We ran r2SCAN+rVV10 on the reaction SiH3(nBu) → SiH2(nBu)* + H* (SiH3(nBu) = butylsilane) on amorphous Al₂O₃ surface with an OH density of 7.2 nm⁻² (1.11 nm² cell) (remark: one patch of a glass that a learned potential made; the slab has a lower form) and found that its Si–O separation at the saddle point for the bond that forms is 1.75 Å, its H–Al separation at the saddle point for the bond that forms is 1.61 Å, its Si–H separation at the saddle point for the bond that breaks is 2.11 Å and its minimum possible magnitude of the transition state's imaginary frequency is 56 cm⁻¹.
We ran rev-vdW-DF2 on NHN adsorbed on Ni(111) and found that its net Bader charge of the adsorbate is -0.47 e, its Δφ on adsorption at 0.85 nm² per adsorbate is -0.25 eV and its highest-frequency harmonic mode of the adsorbate is 3198 cm⁻¹.